First-principles data

amorphous InGaZnO4, Zn atom (bonded to 4 O; 2.44 Å from the defect) at interstitial H (charge -1; as a hydroxyl; nearest metals Zn at 2.4 Å, Ga at 2.5 Å, Ga at 2.7 Å, Zn at 2.9 Å and Zn at 2.9 Å) | LAK on r2SCAN geometries (remark: such values missed their lab check; a learned potential made the glass; it may ionize in a larger cell; metals trap two of the electrons, and in HSE06 such forms are almost never as stable as charge +1) | quadrupole coupling C_Q of ⁶⁷Zn: 14.4 MHz